Compound; Case; Functional; Remark; Complement of the specularity parameter, 1 - p (0 for specular scattering); (ρ_film − ρ_0)·t/2 for a thick film with two identical surfaces [μΩ cm nm]
fcc Ir(100) with 4.2 × 10¹⁴ Cl atoms/cm², randomly deposited and annealed; mean of 2 samples, 118 Å² surface cell; PBEsol + Boltzmann transport; the same calculation in r2SCAN missed its lab check; 0.708; 5.20